First-principles data

According to PBEsol, a superlattice of alternating (100) layers of anatase TiO2 and GeO2 (2 and 2 cation planes in turn, stress-free, space group Pmna, the ideal anatase cell's axes) (remark: the same calculation in PBEsol on the r2SCAN+rVV10 structure missed its lab check) has an optical permittivity along a of 5.27, an optical permittivity along b of 5.38 and an optical permittivity along c of 5.25.
According to PBEsol on r²SCAN+rVV10 geometries, a perovskite BaTiO3 supercell of 8 formula units with 1 Ti replaced by In and another 1 by Ta (stress-free monoclinic Cm phase, most stable ordering found, pseudocubic frame with a ≤ b ≤ c) (remark: this method missed its lab check) has an optical permittivity along a of 5.59, an optical permittivity along b of 5.59 and an optical permittivity along c of 5.35.
According to PBEsol on r²SCAN+rVV10 geometries, Ruddlesden-Popper-type Sr4Ti3O10 with barium substituting for 2 of the strontium atoms in 2 formula units (lowest arrangement found, stress-free, space group Cm, the ideal Ruddlesden-Popper cell's axes a ≤ b) (remark: this method missed its lab check) has an optical permittivity along a of 5.84, an optical permittivity along b of 5.84 and an optical permittivity along c of 5.57.
At the PBEsol on r²SCAN+rVV10 geometries level, perovskite SrTiO3 with 2 Pb for Sr in 8 formula units (one quasi-random cell, stress-free, space group Pm, pseudocubic axes a ≤ b ≤ c) (remark: this method missed its lab check) shows an optical permittivity along a of 6.61, an optical permittivity along b of 6.49 and an optical permittivity along c of 6.31.
At the PBEsol level, a perovskite SrTiO3/CaTiO3 (001) superlattice (3+1 cation planes per period, relaxed, Pmc21 (#26), axes of the pseudocubic cell with a ≤ b) (remark: the same calculation in PBEsol on the r2SCAN+rVV10 structure missed its lab check) shows an optical permittivity along a of 6.10, an optical permittivity along b of 6.10 and an optical permittivity along c of 6.20.
According to LDA, rock-salt MgO with 4 Ga for Mg and 2 Mg vacancies per 16 formula units (most stable configuration found, fully relaxed, C2/m symmetry, pseudocubic a ≤ b ≤ c) (remark: the same calculation in PBEsol on the r2SCAN+rVV10 structure missed its lab check) has an optical permittivity along a of 3.37, an optical permittivity along b of 3.39 and an optical permittivity along c of 3.47.
At the PBEsol on r²SCAN+rVV10 geometries level, anatase TiO2 with 2 In for Ti and 1 Mo for Ti in 16 formula units (lowest arrangement found, stress-free, space group C2, the ideal anatase cell's axes a ≤ b) (remark: this method missed its lab check) shows an optical permittivity along a of 6.45, an optical permittivity along b of 6.45 and an optical permittivity along c of 5.94.
According to PBEsol on r²SCAN+rVV10 geometries, the anatase polymorph of TiO2 with 1 O-site vacancy and substitution of 2 Ti by Al per 32 formula units (lowest in energy of the arrangements tried, relaxed to σ_ij = 0, C2/m space group, indexed on the ideal anatase cell with a ≤ b) (remark: this method missed its lab check) has an optical permittivity along a of 6.47, an optical permittivity along b of 6.35 and an optical permittivity along c of 5.98.